Calculated properties

compound; space group; theory; result
ZnMnCr4S8; F-43m; r²SCAN; "electron DOS effective mass 0.22 m_0; Nc at 300 K 2.6e+18 cm⁻³; CB1–CB2 separation within the CBM spin channel 0.37 eV; separation between the spin-up and spin-down conduction band minima 0.23 eV; effective mass of holes 0.73 m_0; DOS effective mass m*_DOS (holes) 1.2 m_0"
rhombohedral ErRbS2; R-3m; r2SCAN+rVV10; "electron DOS effective mass 1.3 m_0; Nc at 300 K 3.7e+19 cm⁻³; splitting between the lowest and second-lowest conduction bands 2.60 eV; effective mass of holes 0.85 m_0; DOS effective mass m*_DOS (holes) 1.7 m_0; effective DOS Nv (T = 300 K) 5.8e+19 cm⁻³"
tetragonal Na2CsBN2; I4/mmm; r²SCAN; "electron DOS effective mass 0.58 m_0; Nc at 300 K 1.1e+19 cm⁻³; splitting between the lowest and second-lowest conduction bands 0.23 eV; effective mass of holes 2.7 m_0; DOS effective mass m*_DOS (holes) 7.3 m_0; effective DOS Nv (T = 300 K) 5e+20 cm⁻³"
monoclinic C6H12N2O5; C2/c; r2SCAN+rVV10; "electron DOS effective mass 4.3 m_0; Nc at 300 K 2.2e+20 cm⁻³; splitting between the lowest and second-lowest conduction bands 0.00 eV; effective mass of holes 8.3 m_0; DOS effective mass m*_DOS (holes) 9.1 m_0; effective DOS Nv (T = 300 K) 6.9e+20 cm⁻³"
rhombohedral Sn2AgTeS3; R-3m; r2SCAN+rVV10; "electron DOS effective mass 0.52 m_0; Nc at 300 K 9.4e+18 cm⁻³; splitting between the lowest and second-lowest conduction bands 0.00 eV; effective mass of holes 0.88 m_0; DOS effective mass m*_DOS (holes) 3.8 m_0; effective DOS Nv (T = 300 K) 1.9e+20 cm⁻³"
KClO3 phase II; R3m; r²SCAN; "electron DOS effective mass 2.0 m_0; Nc at 300 K 7.3e+19 cm⁻³; splitting between the lowest and second-lowest conduction bands 0.00 eV; effective mass of holes 2.9 m_0; DOS effective mass m*_DOS (holes) 3.0 m_0; effective DOS Nv (T = 300 K) 1.3e+20 cm⁻³"
trigonal U2ScK3O9; P-3m1; r²SCAN; "electron DOS effective mass 24 m_0; Nc at 300 K 2.9e+21 cm⁻³; splitting between the lowest and second-lowest conduction bands 0.00 eV; effective mass of holes 1.8 m_0; DOS effective mass m*_DOS (holes) 2.8 m_0; effective DOS Nv (T = 300 K) 1.2e+20 cm⁻³"
rhombohedral PbCaNa2Cl6; R3; r2SCAN+rVV10; "electron DOS effective mass 1.5 m_0; Nc at 300 K 4.5e+19 cm⁻³; splitting between the lowest and second-lowest conduction bands 0.51 eV; effective mass of holes 6.2 m_0; DOS effective mass m*_DOS (holes) 9.7 m_0; effective DOS Nv (T = 300 K) 7.5e+20 cm⁻³"
trigonal PuCaCsBr6; P-31c; r2SCAN+rVV10; "electron DOS effective mass 12 m_0; Nc at 300 K 1.1e+21 cm⁻³; CB1–CB2 separation within the CBM spin channel 0.00 eV; separation between the spin-up and spin-down conduction band minima 1.67 eV; DOS effective mass m*_DOS (holes) 22 m_0; effective DOS Nv (T = 300 K) 2.5e+21 cm⁻³"
K3Mo2O6F3; P63/mmc; r²SCAN; "electron DOS effective mass 4.7 m_0; Nc at 300 K 2.5e+20 cm⁻³; splitting between the lowest and second-lowest conduction bands 0.00 eV; effective mass of holes 3.9 m_0; DOS effective mass m*_DOS (holes) 4.0 m_0; effective DOS Nv (T = 300 K) 2e+20 cm⁻³"
rhombohedral SrBa2B6O12; R-3c; r²SCAN; "electron DOS effective mass 0.58 m_0; Nc at 300 K 1.1e+19 cm⁻³; splitting between the lowest and second-lowest conduction bands 1.01 eV; effective mass of holes 3.0 m_0; DOS effective mass m*_DOS (holes) 8.8 m_0; effective DOS Nv (T = 300 K) 6.6e+20 cm⁻³"
MgSn2F6; P21/c; r²SCAN; "electron DOS effective mass 2.0 m_0; Nc at 300 K 7.3e+19 cm⁻³; splitting between the lowest and second-lowest conduction bands 0.00 eV; effective mass of holes 3.4 m_0; DOS effective mass m*_DOS (holes) 6.5 m_0; effective DOS Nv (T = 300 K) 4.2e+20 cm⁻³"
monoclinic NbTl2RbBr8; P2/m; r2SCAN+rVV10; "electron DOS effective mass 3.0 m_0; Nc at 300 K 1.3e+20 cm⁻³; splitting between the lowest and second-lowest conduction bands 0.07 eV; effective mass of holes 0.88 m_0; DOS effective mass m*_DOS (holes) 2.1 m_0; effective DOS Nv (T = 300 K) 7.6e+19 cm⁻³"
rhombohedral SnBi2SrO6; R3; r²SCAN; "electron DOS effective mass 3.2 m_0; Nc at 300 K 1.4e+20 cm⁻³; splitting between the lowest and second-lowest conduction bands 0.55 eV; effective mass of holes 13 m_0; DOS effective mass m*_DOS (holes) 16 m_0; effective DOS Nv (T = 300 K) 1.7e+21 cm⁻³"
rhombohedral RaSiH6; R-3m; r²SCAN; "electron DOS effective mass 0.34 m_0; Nc at 300 K 5e+18 cm⁻³; splitting between the lowest and second-lowest conduction bands 2.26 eV; effective mass of holes 0.95 m_0; DOS effective mass m*_DOS (holes) 2.0 m_0; effective DOS Nv (T = 300 K) 6.9e+19 cm⁻³"
monoclinic copper niobate; P21/c; r²SCAN; "electron DOS effective mass 9.1 m_0; Nc at 300 K 6.8e+20 cm⁻³; CB1–CB2 separation within the CBM spin channel 0.00 eV; effective mass of holes 29 m_0; DOS effective mass m*_DOS (holes) 17 m_0; effective DOS Nv (T = 300 K) 1.8e+21 cm⁻³"
tetragonal AlBe2LiTe4; I-42m; r2SCAN+rVV10; "electron DOS effective mass 1.1 m_0; Nc at 300 K 2.7e+19 cm⁻³; splitting between the lowest and second-lowest conduction bands 0.00 eV; effective mass of holes 0.56 m_0; DOS effective mass m*_DOS (holes) 1.4 m_0; effective DOS Nv (T = 300 K) 4.2e+19 cm⁻³"
orthorhombic gadolinium sesquisulfide (Gd2S3); Pnma; r²SCAN; "electron DOS effective mass 0.43 m_0; Nc at 300 K 7e+18 cm⁻³; CB1–CB2 separation within the CBM spin channel 0.48 eV; effective mass of holes 1.1 m_0; DOS effective mass m*_DOS (holes) 1.6 m_0; effective DOS Nv (T = 300 K) 5.1e+19 cm⁻³"
tetragonal AlGaTl2S4; I-4; r2SCAN+rVV10; "electron DOS effective mass 1.1 m_0; Nc at 300 K 2.8e+19 cm⁻³; splitting between the lowest and second-lowest conduction bands 0.52 eV; effective mass of holes 0.62 m_0; DOS effective mass m*_DOS (holes) 0.95 m_0; effective DOS Nv (T = 300 K) 2.3e+19 cm⁻³"
C-type terbium sesquioxide; -; r²SCAN; "electron DOS effective mass 0.50 m_0; Nc at 300 K 9e+18 cm⁻³; splitting between the lowest and second-lowest conduction bands 0.61 eV; effective mass of holes 4.6 m_0; DOS effective mass m*_DOS (holes) 13 m_0; effective DOS Nv (T = 300 K) 1.1e+21 cm⁻³"
rhombohedral CeK2I6; R-3; r2SCAN+rVV10; "electron DOS effective mass 34 m_0; Nc at 300 K 4.9e+21 cm⁻³; splitting between the lowest and second-lowest conduction bands 0.16 eV; effective mass of holes 3.9 m_0; DOS effective mass m*_DOS (holes) 8.8 m_0; effective DOS Nv (T = 300 K) 6.6e+20 cm⁻³"
orthorhombic AlNd3S6; Cmc21; r2SCAN+rVV10; "electron DOS effective mass 1.2 m_0; Nc at 300 K 3.4e+19 cm⁻³; splitting between the lowest and second-lowest conduction bands 0.68 eV; effective mass of holes 1.5 m_0; DOS effective mass m*_DOS (holes) 2.4 m_0; effective DOS Nv (T = 300 K) 9.1e+19 cm⁻³"
triclinic C10H9N3O3; P-1; r2SCAN+rVV10; "electron DOS effective mass 4.3 m_0; Nc at 300 K 2.3e+20 cm⁻³; splitting between the lowest and second-lowest conduction bands 0.00 eV; effective mass of holes 12 m_0; DOS effective mass m*_DOS (holes) 15 m_0; effective DOS Nv (T = 300 K) 1.5e+21 cm⁻³"
alpha-bismuth monoiodide; -; r2SCAN+rVV10; "electron DOS effective mass 0.45 m_0; Nc at 300 K 7.5e+18 cm⁻³; splitting between the lowest and second-lowest conduction bands 0.03 eV; effective mass of holes 0.70 m_0; DOS effective mass m*_DOS (holes) 0.93 m_0; effective DOS Nv (T = 300 K) 2.2e+19 cm⁻³"